Computed values

Compound	Space group	Case	observed	Theory	Remark	Calculated energy band gap [eV]
Cu16In7Al8SbSe16S16	P1	-	-	r2SCANh	-	1.72
Ca1 Ga2 P2	P6₃/mmc	-	-	DD-RSH-CAM with spin-orbit coupling	-	0.80
Ca1 O2 Zn1	P4/mmm	-	-	HSE	-	2.37
Ag1 Nd3 S7 Si1	P6₃	-	-	r2SCAN+rVV10	4f levels left out	1.99
Bi2 O9 Si3	P6₃/m	-	-	HSE	-	5.09
S3 Sb1 Y1	P2₁/c	-	-	HSE06 with spin-orbit coupling	-	1.87
hexagonal antiperovskite Ba₃SbN	-	start: r²SCAN	-	GW (G₀W₀@r2SCAN)	-	1.58
Al8 P1 Sb7	F-43m	-	-	HSE	-	1.25
B2 Li2 Se5	Cmcm	-	-	HSE	-	2.76
Ir3 Mg2 Zr1	Cmmm	-	-	GGA-PBEsol	-	0.00
rhombohedral Sb₂Se₃	R-3m	-	Sb2Se3 (orthorhombic, Pnma): band gap 1.2 eV	HSE	without spin-orbit coupling	0.16
Sc11CrW12O48	P2/m	-	-	r2SCAN+U	-	1.67